Calculated properties

| crystal | space group | method | net magnetization [μ_B/atom] |
|---|---|---|---|
| MgMnGeO₄ | Pnma, orthorhombic | r²SCAN+U | 0.0 |
| Rh₂ZnTe (rhodium zinc telluride) | I4/mmm, tetragonal | r²SCAN | 0.2 |
| La4Cu2Ga2Si2BrF | R3m | r²SCAN+rVV10 | 0.0 |
| Zr9In4C6 | P63/mmc | r²SCAN | 0.0 |